Crystal  Space group  Case  Functional  Work function [eV]
Ru₂IrSi₃(110) slab  P4/mmm  10.4 Å thin film  LDA  5.11
TiRuRhIn  F-43m  (110) surface, 8.8 Å film  r2SCAN  4.38
MgCuSb  P63mc  (10-10) surface, 3.7 Å film  PBEsol  4.38
NbWSnS₆  -  Se dopant on a S site (Se_S) (next to 2 Nb and 1 W) in a sheet, site fraction 1/30  mBEEF  6.08